{"formula": "reaction MoCp2* → Mo(Cp)* + (Cp)* on Si-terminated Mo3Si(110)", "xc": "optB88-vdW//rev-vdW-DF2", "remark": "the same calculation in rev-vdW-DF2 missed its lab check", "activation barrier relative to the adsorbed reactant [eV]": 0.08}
{"formula": "the reaction AlO* → Al* + O* on Mo(111)", "xc": "rev-vdW-DF2", "remark": "this method missed its lab check; the barrier may be too low, as DFT didn't follow the whole path", "activation barrier relative to the adsorbed reactant [eV]": 0.73}